| formula | symmetry | functional | theoretical band gap [eV] |
|---|---|---|---|
| PdNi14Fe | #38 | HSE06 | 0.0 |